Simulation summary

At the HSE06 level, orthorhombic chromium molybdate (space group No. 60) shows a theoretical VBM–CBM gap of 4.1 eV. According to HSE06, tetragonal TlAuTe2 (space group No. 127) has a theoretical VBM–CBM gap of 0.3 eV. According to HSE06, Cs2Zn3Se4 (space group Ibam) has a theoretical VBM–CBM gap of 3.4 eV. At the r²SCAN+rVV10 level, Ba2Ta2O7 (space group Cmcm) shows a theoretical VBM–CBM gap of 3.4 eV. According to HSE06, orthorhombic RbCuThSeS2 (space group No. 63) has a theoretical VBM–CBM gap of 2.8 eV. According to r2SCAN, monoclinic CeHfO4 (space group No. 15) has a theoretical VBM–CBM gap of 2.1 eV. At the HSE06 level, cubic ordered HgSe0.25S0.75 (space group No. 215) shows a theoretical VBM–CBM gap of 0.2 eV. At the r2SCAN level, monoclinic Zr10C9 (space group No. 15) shows a theoretical VBM–CBM gap of 0.0 eV. Experimentally, As2O3 (phase not stated) has a band gap of 4.0 eV. According to HSE06, orthorhombic arsenic(III) oxide (space group No. 56) has a theoretical VBM–CBM gap of 4.0 eV. According to HSE06, La3InTe5 (space group Cmcm) has a theoretical VBM–CBM gap of 0.5 eV. At the r2SCAN level, monoclinic PdRuO4 (space group No. 10) shows a theoretical VBM–CBM gap of 0.0 eV. According to HSE06, triclinic Nd(NH2SO3)3·2H2O (space group No. 2) (remark: 4f levels left out) has a theoretical VBM–CBM gap of 7.4 eV. At the r²SCAN+rVV10 level, monoclinic BaZn3O4 (space group No. 13) shows a theoretical VBM–CBM gap of 2.1 eV. At the r²SCAN+rVV10 level, Ga2SnBi2 (space group I4/mmm) shows a theoretical VBM–CBM gap of 0.0 eV. According to GW (G0W0 from r²SCAN), TlLaTe2 (space group R-3m) (start: r²SCAN) has a theoretical VBM–CBM gap of 1.5 eV. At the HSE06 level, orthorhombic Cs3TiS3 (space group No. 64) shows a theoretical VBM–CBM gap of 1.7 eV.